Computed values

DFT (r2SCAN) predicts that Ta3FeRu2 (space group Cmmm) has an E_f of -0.3 eV per atom.